Computed values

formula & space group & case & functional & volume [Å3/atom] \\
\hline
FePtNi10 & C2/m & -2.4% uniaxial strain along [010] & DFT (r2SCAN) & 11.1 \\
Ga$_{5}$Al$_{2}$P$_{3}$Sb$_{4}$ & R3m & +1.5% isotropic strain within the (0001) plane & PET-OMAD-S (machine-learned potential) & 25.4 \\